formula & case & theory & remark & O 1s core ionization energy (relative to the vacuum level of the surface with no adsorbate, calibrated using one experimental peak) [eV] & ΔBE(O 1s) vs. the substrate peak [eV] \\
\hline
hydroxyl-covered wurtzite-type ZnO(0001) bearing 5.6 bridge-bonded OH groups per square nanometer & surface O atom (bonded to H and 2 Zn; accepting an H bond from O; 0.2 Å above the adsorbate-free surface's top heavy atom) beside intact adsorbed H2O, surface concentration Γ = 0.92 nm⁻² & PBEsol ΔSCF on r²SCAN+rVV10 geometries & the slab has an unscreened polarization field; the slab's own field lowers the top's lines by roughly 0.2 eV against the substrate's; a bond of the surface opens & 534.54 & 1.02 \\
bare (0001) surface of α-Al2O3 & surface O atom (bonded to 3 Al, and to B of the adsorbate; level with the adsorbate-free surface's top heavy atom) beside intact adsorbed BH3, surface concentration Γ = 0.73 nm⁻² & HSE06 ΔSCF on r²SCAN+rVV10 geometries & its lab check passed, but had no case like this & 536.79 & 1.55 \\